DFT results

| Formula | Symmetry | Case | Functional | Remark | Result |
|---|---|---|---|---|---|
| chalcopyrite BeGeAs₂ | - | - | derived from HSE06, and from the study of doping limits (r²SCAN, against HSE06's band edges) | - | Fermi energy range ΔEF between the two doping limits 1.62 eV |
| GdCuHg7Zn7Se8S8 | Cm | (31-1) surface | r²SCAN+rVV10 | - | γ_surf 0.47 J/m^2 |
| Be₃B₂O₃N₂ | R3m | (011̄2) facet | r2SCAN | may be polar | γ_surf 2.25 J/m^2 |
| Ni7O8 | Fm-3m | - | r²SCAN+U | - | bulk modulus K 191 GPa |